DFT results

Formula  Space group  Case  Method  Surface energy per unit area [J/m2]
BaNd₂Ir₂H₁₂Te  C2/m  (001) face  DFT (r2SCAN)  0.3